Task: estimate the r²SCAN+rVV10 result for the reaction Si3H8(g) + H* → Si2H5* + SiH4(g) (exchange with a surface group; the molecule's Si atom gives one of its own H atoms to the leaving group, and takes the surface's) at a surface Ge atom on H-covered Ge(001)-2×1 (2.56 nm² cell).
Answer: ΔE_ZPE of the intrinsic activation barrier (adsorbed state → TS) -0.06 eV, ZPE contribution to the saddle-point energy relative to the separated reactants -0.03 eV, zero-point energy correction to the adsorption energy before reaction 0.03 eV and zero-point vibrational contribution to the energy of reaction, from isolated reactants to isolated products 0.00 eV

Task: estimate the r²SCAN+rVV10 result for the reaction O-Mn(iPr-amd)* + H2O → O-Mn(OH)* + HiPr-amd (co-reactant's ligand exchange; following O-H* + Mn(iPr-amd)2 → O-Mn(iPr-amd)* + HiPr-amd; the grafted Mn is bonded to one O and one OH of the surface; iPr-amd = N,N'-diisopropylacetamidinato) on OH-terminated α-cristobalite SiO2(101), 4.9 single SiOH/nm² (A = 1.63 nm² per surface cell) (remark: the saddle may be that of another motion).
Answer: ΔE_ZPE of the intrinsic activation barrier (adsorbed state → TS) -0.05 eV and ZPE contribution to the saddle-point energy relative to the separated reactants 0.07 eV

Task: estimate the r²SCAN+rVV10 result for the reaction O-H* + ZrCl4 → O-ZrCl3* + HCl (first ligand exchange) on hydroxylated m-HfO2(-111), OH_t = 2.3 nm⁻² and OH_br = 2.3 nm⁻² (t = terminal, br = bridging) (A = 1.31 nm² per surface cell) (remark: other bonds change too).
Answer: ΔE_ZPE of the intrinsic activation barrier (adsorbed state → TS) -0.11 eV and zero-point energy correction to the adsorption energy before reaction 0.03 eV

Q: What does r²SCAN+rVV10 give for the reaction O-H* + Sn(NMe2)4 → O-Sn(NMe2)3* + HNMe2 (first ligand exchange) on OH/H-terminated Si(100)-(2×1), one of each per dimer, with all OH groups on the same side of the dimer row (A = 1.18 nm² per surface cell)?
A: The ΔE_ZPE of the intrinsic activation barrier (adsorbed state → TS) is -0.08 eV, the ZPE contribution to the saddle-point energy relative to the separated reactants is -0.05 eV, the zero-point energy correction to the adsorption energy before reaction is 0.03 eV and the zero-point vibrational contribution to the energy of reaction, from isolated reactants to isolated products is 0.02 eV.

Task: estimate the r²SCAN+rVV10 result for the etch step (*Ge)2(*SiH)Ge• + COF2(g) → (*Ge)2(*SiH)GeF + COF(g) (the dangling bond taking F from COF2) on Si0.5Ge0.5(100)-(2×1), with one H on each dimer atom (1.22 nm² cell) (remark: one random arrangement of the alloy).
Answer: vibrational zero-point correction to ΔE‡ with respect to the pre-reaction adsorption complex -0.08 eV, vibrational zero-point correction to the saddle-point energy relative to the infinitely separated reactants -0.07 eV, ZPE correction to the reactant adsorption energy 0.01 eV and vibrational zero-point energy of the separated products relative to that of the separated reactants -0.10 eV

Task: estimate the r²SCAN+rVV10 result for the reaction B(C2H5)3(g) → B(C2H5)2* + C2H5* (dissociative adsorption; B(C2H5)2 goes to the In adatom and C2H5 to the In rest atom) at an adatom and the nearest rest atom (bare In and bare In) on clean In-adatom InN(0001)-(2×2) surface (A = 1.30 nm² per surface cell) (remark: its electronic state is in doubt; the path was followed in a higher electronic state; the surface has already gained unpaired spins).
Answer: ΔE_ZPE of the intrinsic activation barrier (adsorbed state → TS) -0.08 eV and zero-point energy correction to the adsorption energy before reaction -0.02 eV

Task: estimate the r²SCAN+rVV10 result for the etch step (*Si)CH3 + H(g) → *Si• + CH4(g) (H• breaking the last C-Si back bond, from the C side; once the site has reacted with 2 H2) on (000-1)-oriented 4H-SiC in which every outermost carbon atom carries one hydrogen atom (simulation cell of 0.98 nm²) (remark: on the hexagonally stacked one of this polytype's two terraces).
Answer: vibrational zero-point correction to ΔE‡ with respect to the pre-reaction adsorption complex 0.03 eV, vibrational zero-point correction to the saddle-point energy relative to the infinitely separated reactants 0.05 eV and ZPE correction to the reactant adsorption energy 0.02 eV

Q: What does r²SCAN+rVV10 give for the reaction N-H* + SiH3(NEt2) → N-SiH3* + HNEt2 (first ligand exchange) on β-Si3N4(0001) functionalized with 6.0 NH2 and 6.0 NH per square nanometer (in-plane supercell area of 1.50 nm²)?
A: The ΔZPE‡ relative to the adsorbed pre-reaction complex is -0.09 eV, the ΔE_ZPE of the TS, referenced to infinitely separated reactants is -0.08 eV, the zero-point energy correction to the adsorption energy before reaction is 0.01 eV and the vibrational zero-point energy of the separated products relative to the separated reactants is 0.01 eV.

Q: What does r²SCAN+rVV10 give for the reaction NH3(g) + CH3* → NH2* + CH4(g) (exchange with a surface group; the molecule's H atom bonds to the surface group's C atom, and the rest of the molecule stays on the surface) at a surface Ga atom on GaN(0001) under −3.0% lateral strain with an adlayer of hydrogen outside the reaction site (75% H coverage of the top-layer atoms, H bonded to a neighbouring Ga, lateral cell area 0.99 nm²)?
A: The ΔE_ZPE of the intrinsic activation barrier (adsorbed state → TS) is -0.17 eV, the ZPE contribution to the saddle-point energy relative to the separated reactants is -0.02 eV, the zero-point energy correction to the adsorption energy before reaction is 0.15 eV and the zero-point vibrational contribution to the energy of reaction, from isolated reactants to isolated products is 0.04 eV.

Task: estimate the r²SCAN+rVV10 result for the reaction OH* + MeSO3H → O3SMe* + H2O (surface group's replacement) on anatase TiO2(001) ALD starting surface with 4.7 terminal hydroxyls (OH) per nm² (A = 1.28 nm² per surface cell) (remark: the saddle covers only a later part of the step).
Answer: zero-point-energy correction to the energy barrier from the initial state of the path 0.00 eV and ZPE contribution to the saddle-point energy relative to the separated reactants 0.09 eV

Q: What does r²SCAN+rVV10 give for the reaction NH3(g) → NH2* + H* (dissociative adsorption; NH2 goes to the Sc atom and H to the N atom) at two bonded surface atoms (bare Sc and bare N) on clean GaN(10-10) (1.32 nm² cell)?
A: The ΔE_ZPE of the intrinsic activation barrier (adsorbed state → TS) is -0.16 eV, the ZPE contribution to the saddle-point energy relative to the separated reactants is -0.06 eV, the zero-point energy correction to the adsorption energy before reaction is 0.10 eV and the ΔE_ZPE of the product state, referenced to the separated reactants is 0.02 eV.

Task: estimate the r²SCAN+rVV10 result for the reaction SiH3* → SiH2* + H* (further dissociation; following SiH3(NiPr2) → SiH3* + NiPr2*; the grafted Si is bonded to one O of the surface) on clean α-Al2O3(0001) surface (A = 1.37 nm² per surface cell).
Answer: ZPE correction to E_a 0.00 eV and change in zero-point energy on reaction -0.03 eV

Task: estimate the r²SCAN+rVV10 result for the etch step HF(g) → F (on 1 In) + H (on 1 As) (HF splitting its H-F bond, starting over In and As) on bare InAs(110) (1.57 nm² cell).
Answer: vibrational zero-point correction to ΔE‡ with respect to the pre-reaction adsorption complex -0.12 eV, vibrational zero-point correction to the saddle-point energy relative to the infinitely separated reactants -0.08 eV, ZPE correction to the reactant adsorption energy 0.04 eV and vibrational zero-point correction to the product energy with respect to the infinitely separated reactants -0.01 eV

Q: What does r²SCAN+rVV10 give for the ligand transfer F* + Hacac → acac* + HF, which hands acac to a top Sr atom (originally bonded to 7 F) on SrF2(111) (surface area of 1.29 nm² per cell) (remark: the saddle may be that of another motion)?
A: The change in zero-point energy from the adsorbed state to the transition state is -0.08 eV and the change in zero-point energy from the separated reactants to the transition state is -0.03 eV.

Task: estimate the r²SCAN+rVV10 result for the reaction H2O → OH* + H* (dissociative adsorption) on Al(111) clean surface (A = 1.10 nm² per surface cell).
Answer: ΔE_ZPE of the intrinsic activation barrier (adsorbed state → TS) -0.20 eV, ZPE contribution to the saddle-point energy relative to the separated reactants -0.13 eV, zero-point energy correction to the adsorption energy before reaction 0.07 eV and ΔE_ZPE of the product state, referenced to the separated reactants -0.09 eV